Simulation summary

Task: estimate the PET-MAD (a learned potential) result for O hopping along Si²⁺-Si³⁺-NH(for O) at a Si(001)/SiO2 interface, model B (entry 16: Si-Si 2.32 Å, Si-O-Si 138°) at +2.0% strain with charge +1.
Answer: E_f (relative to the atom in c-Si and the same-charge host) -2.11 eV and energy difference for the hop (final minus initial) 4.98 eV